{"compound": "O solute atom at the [001] symmetric tilt Σ5 (210) grain boundary in face-centred cubic Ir", "system": "solute swapped for an Ir atom 1.1 Å from the plane of the boundary, one per 0.83 nm² of boundary area", "method": "r2SCAN", "remark": "this method missed its lab check; the solute relaxes over 1 Å off that site", "impurity segregation energy with respect to the substitutional position in bulk Ir (negative = attractive) [eV]": -1.09}